Calculated properties

Cr3Si-type Nb3Si, antimony-for-niobium substitution, 1 in 24 / BEEF-vdW / electronic DOS in a window of about ±0.4 eV centered on the Fermi energy 0.849 states/eV per atom
fluorite-type Sn2Pt (Fm-3m, no. 225), germanium-for-platinum substitution, 1 in 8 / GGA-PBEsol (remark: doubtful) / energy of substitution 2.4 eV
In3Cu8Ag (P3m1, no. 156), neutral copper vacancy (site 2 of 4), 36-atom cell, from the pure elements / PET-OMAD-S (machine-learned potential) / formation energy 0.6 eV
Li2H8AsPC2O6 (P21) / GGA-PBEsol / hole effective mass (harmonic mean over directions) 4.936 mₑ